First-principles data

TaF5 adsorbed on Al-terminated Al3Ta(110) precovered with 17.2 H per nm², 1.4 nm² cell by rev-vdW-DF2 (remark: the surface itself rearranges; the search may have missed a lower arrangement of the layer; may include a further rebuilding of the surface) => net Bader charge of the adsorbate -0.29 e, work function change upon adsorption, ΔΦ 0.00 eV, highest harmonic vibrational frequency of the adsorbate 686 cm-1
CH2OH adsorbed on the Ru(0001) surface precovered with 11.8 × 10^14 F atoms/cm², A = 1.02 nm² by rev-vdW-DF2 (remark: the layer rearranges into a higher form than its reference, and a lower one may exist) => net Bader charge of the adsorbate 0.10 e, work function change upon adsorption, ΔΦ -0.18 eV, highest harmonic vibrational frequency of the adsorbate 3061 cm-1
Ru/Si-terminated CsCl-type RuSi(110) precovered with 12.3 F per nm², with SiH2I adsorbed, A = 0.97 nm² by rev-vdW-DF2 (remark: the surface itself rearranges; the layer rearranges into a lower form than its reference; an adsorbed state may be short-lived; the layer has a lower arrangement that the search missed; may include a further rebuilding of the surface) => net Bader charge of the adsorbate 0.51 e, work function change upon adsorption, ΔΦ -0.83 eV, highest harmonic vibrational frequency of the adsorbate 2217 cm-1
Pt(MeCp)Me3 adsorbed on fluorinated bixbyite In2O3(111), with 3.4 bridging F per nm², molecular adsorption, coverage 0.56 nm⁻² by r²SCAN+rVV10 => net Bader charge of the adsorbate 0.11 e, ΔE_vac on adsorption -0.48 eV
Zr(NEtMe)4 adsorbed on bare In0.5Ga0.5As(110), molecular adsorption, coverage 0.51 nm⁻² by r²SCAN+rVV10 (remark: the alloy is an ordered stand-in) => net Bader charge of the adsorbate 0.12 e, ΔE_vac on adsorption -1.06 eV
SiMe3(NHSiMe3) adsorbed on bare GaN(10-10), molecular adsorption, coverage 0.55 nm⁻² by r²SCAN+rVV10 (remark: at best metastable, as a reacted form is lower in r2SCAN+rVV10) => net Bader charge of the adsorbate 0.12 e, ΔE_vac on adsorption -0.96 eV
SiH3(NMe2) adsorbed on bare Ge(111), with adatoms and rest atoms (2×2), coverage 0.60 per nm², intact by r²SCAN+rVV10 => net Bader charge of the adsorbate 0.14 e, ΔE_vac on adsorption -0.96 eV
WF6 on an unpassivated rutile GeO2(110) surface, molecular adsorption, coverage 0.93 nm⁻² by r²SCAN+rVV10 (remark: partly dissociated, with a bond stretched by over 18%) => net Bader charge of the adsorbate -0.16 e, ΔE_vac on adsorption 0.29 eV
Pt(PF3)3 adsorbate on Pt(111) by rev-vdW-DF2 (remark: some starts fell apart, so it may be short-lived) => net Bader charge of the adsorbate 0.29 e, ΔΦ_ads at an area of 1.69 nm² per adsorbate -0.45 eV, highest harmonic vibrational frequency of the adsorbate 868 cm-1
SiMe3(NHSiMe3) adsorbed on fluorinated anatase TiO2(101), with 5.2 terminal F and 5.2 bridging F per nm², coverage 0.86 per nm², intact by r²SCAN+rVV10 (remark: the gap nearly closes, so it's sensitive to the cell and method) => net Bader charge of the adsorbate 0.33 e, ΔE_vac on adsorption -0.98 eV, magnitude of the net Hirshfeld spin moment on the adsorbate 0.27 μ_B
Ni(CH3C(O)CHC(CH2)O) adsorbed on Al-terminated Ni2Al3(10-11) by rev-vdW-DF2 => net Bader charge of the adsorbate -4.47 e, ΔΦ_ads at an area of 1.21 nm² per adsorbate -0.02 eV, highest harmonic vibrational frequency of the adsorbate 3034 cm-1
MeOH adsorbed on Si(111), with one F on each top Si atom, coverage 0.87 per nm², intact by r²SCAN+rVV10 (remark: an idealized termination) => net Bader charge of the adsorbate 0.03 e, ΔE_vac on adsorption -0.68 eV
SiHCl3 adsorbed on F-precovered (14.8 nm⁻²) Si-terminated Mo3Si(110), A = 1.35 nm² by rev-vdW-DF2 (remark: the surface itself rearranges; the layer rearranges into a lower form than its reference; may include a further rebuilding of the surface) => net Bader charge of the adsorbate 0.03 e, work function change upon adsorption, ΔΦ -0.21 eV, highest harmonic vibrational frequency of the adsorbate 2236 cm-1
SiH2I2 adsorbed on Si-terminated tetragonal WSi2(112) precovered with 12.9 O per nm², 1.24 nm² cell by rev-vdW-DF2 (remark: the surface itself rearranges; it may split as it lands; may include a further rebuilding of the surface) => net Bader charge of the adsorbate 0.22 e, work function change upon adsorption, ΔΦ -0.88 eV, highest harmonic vibrational frequency of the adsorbate 2215 cm-1
SiH2(NEt2)2 adsorbed on hydroxylated β-Ga2O3(010), with 5.8 terminal OH and 5.8 bridging OH per nm², molecular adsorption, coverage 0.49 nm⁻² by r²SCAN+rVV10 (remark: at best metastable, as a reacted form is lower in r2SCAN+rVV10) => net Bader charge of the adsorbate 0.08 e, ΔE_vac on adsorption -0.34 eV